Calculations on MnMgCaCl6 in P4_2nm with hybrid DFT (HSE06) yield a calculated band gap of 5.67 eV.
With DFT (r2SCAN), we obtain for Zn2CuMn in P4/mmm a spectral extent of optical hyperbolicity of 0.00 eV and a ⟨ε_2^inter⟩ (800–2500 nm) of 42.
With r²SCAN+U+rVV10, we obtain for IrNiCl6 in P-31c a ΔE_f of -0.77 eV atom⁻¹.
With DFT (r2SCAN), we obtain for Ni4BaAs2 in Cmmm an average volume per atom of 17.1 Å³/atom.
With DFT (r2SCAN), we obtain for PuBa2O3N in Immm an occupation n_2p per O atom of 5.0, a mean energy of the filled oxygen 2p states measured from the valence band edge of -2.84 eV, an occupation n_2p per N atom of 3.8 and a mean energy of the filled nitrogen 2p states measured from the valence band edge of -2.31 eV.
With hybrid DFT (HSE06), we obtain for NbPuRbO6 in C2 a calculated minimum direct band gap of 3.26 eV.
With DFT (r2SCAN), we obtain for AlIr4Ca2Ge3 in P-4m2 a volume-specific absorption cross-section σ_abs/V of a small sphere in H₂O (400–700 nm) of 18 μm²/μm³ and a volume-specific absorption cross-section σ_abs/V of a small sphere in H₂O (700–1350 nm) of 5.8 μm²/μm³.
Calculations on Cu3Fe2Se6O18 in P2_1/c with r²SCAN+U yield a T_CW of -67 K.
Calculations on ZnPt6Nb in P4/mmm with DFT (r2SCAN) yield a free-carrier plasma energy without interband screening of 3.40 eV, a smallest principal value of unscreened ħω_p of 3.30 eV, a percentage of solar radiation absorbed by an opaque slab of 38 %, a luminous transmittance of a 10 nm thick film of 10 %, a spectral extent of optical hyperbolicity of 0.00 eV and a ⟨ε_2^inter⟩ (800–2500 nm) of 42.
Calculations on NiLa3GeS7 in P1 with DFT (r2SCAN) yield a ratio of bulk to shear moduli (K/G) of 2.23, a longitudinal acoustic velocity of 4.68 km/s, a v_t of 2.48 km/s, a Debye sound velocity v_D of 2.77 km/s, a θ_D of 290 K and a minimum phonon thermal conductivity of 0.67 W/m-K.
With DFT (r2SCAN), we obtain for MgNb2Ru3 in P4/mmm a Fermi-level DOS projected onto Nb 4d orbitals (per eV per Nb atom) of 0.31 and a Fermi-level DOS projected onto Ru 4d orbitals (per eV per Ru atom) of 0.25.
Calculations on AlZr5 in P4/mmm with DFT (r2SCAN) yield an electronic density of states at the Fermi level N(E_F) of 1.08 per eV per atom.
With DFT (r2SCAN), we obtain for Zr5RuSb3 in P63/mcm a Re(ε) at 633 nm of 4.8 and an imaginary part of the dielectric constant at a wavelength of 633 nm of 24.
With r²SCAN+U, we obtain for NaMnPO4 (sodium manganese phosphate) in Cmcm a ΔE_f of -2.47 eV atom⁻¹.
With r²SCAN+rVV10, we obtain for La4BiSb2Se in P2/m an average volume per atom of 33.5 Å³/atom.
Calculations on ScCo4Sn2Ge4 in I-42m with DFT (r2SCAN) yield a color coordinate L* of 77, a redness (a*) of -1, a b* value of 3 and a chroma in the CIE L*a*b* colour space of 3.